Formula  Space group  System  Theory  Calculated band gap [eV]
Cu₂Ag(110) surface  #139  3.8 Å slab  DFT-HSE06  0.00